{"compound": "cubic Mo3Rh", "space_group": "Pm-3n", "method": "PET-OMAD-S (machine-learned potential)", "speed of sound (longitudinal, polycrystalline) [km s⁻¹]": 5.927, "polycrystalline transverse sound velocity [km s⁻¹]": 2.878, "elastic Debye temperature θ_D [K]": 391.1}
{"compound": "tetragonal BaYAu2", "space_group": "P4/mmm", "method": "PET-OMat-S (machine-learned potential)", "stiffness matrix element C44 [GPa]": 12.13, "ν (Hill average)": 0.340, "speed of sound (longitudinal, polycrystalline) [km s⁻¹]": 2.792, "polycrystalline transverse sound velocity [km s⁻¹]": 1.374, "elastic Debye temperature θ_D [K]": 151.6}
{"compound": "monoclinic C2HgN2Te2", "space_group": "P2_1/c", "method": "rVV10", "remark": "without LO-TO splitting", "highest-frequency Γ mode without LO–TO splitting [cm^-1]": 2103}
{"compound": "tetragonal PdAu3", "space_group": "I4/mmm", "method": "LDA", "cell volume per atom [Å³/atom]": 16.0}
{"compound": "triclinic Ru4Al3In9", "space_group": "P1", "method": "GGA-PBEsol", "cell volume per atom [Å³/atom]": 20.7}
{"compound": "Cr3Co4Zn", "space_group": "R-3m", "method": "r2SCAN+rVV10", "electronic DOS in a window of about ±0.2 eV centered on the Fermi energy [states/eV per atom]": 0.762, "degree of spin polarisation around E_F [%]": 74.17, "largest single-site spin moment (m_max) [μB]": 1.388}
{"compound": "orthorhombic GeH3Cl", "space_group": "Cmc2_1", "system": "under an applied pressure of 3 GPa", "method": "rVV10", "calculated energy gap [eV]": 4.12}
{"compound": "monoclinic Tl2In3P3S3", "space_group": "Pm", "method": "PBEsol+D3", "calculated energy gap [eV]": 0.29}
{"compound": "orthorhombic Ba3SrO8", "space_group": "Imm2", "method": "HSE", "cell volume per atom [Å³/atom]": 20.1}
{"compound": "hexagonal RbAgS", "space_group": "P6_3/mmc", "method": "GAM", "remark": "doubtful", "total (electronic + ionic) dielectric constant": 13.4}
{"compound": "tetragonal CsRbF2", "space_group": "P4/mmm", "method": "GGA-PBEsol", "electron effective mass [m_0]": 0.42}
{"compound": "In3Ni2", "space_group": "Immm", "method": "GGA-PBEsol", "lowest q = 0 optical phonon frequency ν_opt (minus sign if imaginary) [cm^-1]": 19.97}